Computed values

[DFT-r2SCAN] Sn3Ge3Si (Cm): lattice constant a = 7.377 Å, lattice constant b = 4.259 Å, lattice constant c = 24.59 Å
[DFT-HSE06] InGaAl₂O₆ (R3m, No. 160), point defect Zn_Ga, site fraction 1/4: calculated widest gap near the Fermi level = 2.237 eV, calculated gap between filled and empty levels = 1.465 eV, net spin moment of the cell = 1 μB, largest spin moment on one atom = 0.727 μB
[DFT-PBEsol] LiSeAsS (Cm, No. 8), (010) surface plane, 10.6 Å thick film: electron affinity = 4.3 eV
[DFT-r2SCAN] Rb₂PdH₄ (I4/mmm, No. 139), point defect Cs_Rb, site fraction 1/8: lattice constant a = 6.113 Å, lattice constant c = 8.144 Å, mean distance from the doped site to its 8 nearest neighbours = 3.109 Å, change in volume per atom = 2.137 %
[DFT-r2SCAN] Sr₆AuN (C2/m, No. 12), point defect C_N, site fraction 1/4: lattice constant a = 7.352 Å, lattice constant b = 12.73 Å, lattice constant c = 7.199 Å, mean distance from the doped site to its 6 nearest neighbours = 2.721 Å, change in volume per atom = 1.188 %
[DFT-PBEsol] Sc₃Se₂S₂ (C2/m, No. 12): volume = 20 Å³/atom
[DFT-r2SCAN] Ni2AgCuIn8 (P422): lattice constant a = 6.644 Å, lattice constant c = 5.334 Å, density = 8.513 g/cm³, mean distance to the nearest neighbour = 2.697 Å, shortest distance between two atoms = 2.667 Å
[DFT-PBEsol] Sr₂Zn₄GeSi₃ (P-4m2, No. 115): density of states within about 0.4 eV of the Fermi level = 0.196 states/eV per atom
[DFT-PBEsol] CaBiTeSeBr (C2/m, No. 12): mean electron mass = 0.23 m_e
[DFT-PBEsol] Cd2SeS (P3m1): volume = 26 Å³/atom
[vdW-DF2] Y₂GeCl₂ (R-3m, No. 166): energy of formation = -1.8 eV/atom
[DFT (LDA)] W3MoS2Se4Te2 (P3m1): calculated gap between filled and empty levels = 0.055 eV